Calculated properties

Calculations on KCuScS3 (P21/m) with DFT-r2SCAN yield an average atomic basin volume of potassium from Bader analysis of 20.8 Å3, an average atomic basin volume of copper from Bader analysis of 12.1 Å3, an average atomic basin volume of scandium from Bader analysis of 10.1 Å3 and an average atomic basin volume of sulfur from Bader analysis of 29.7 Å3.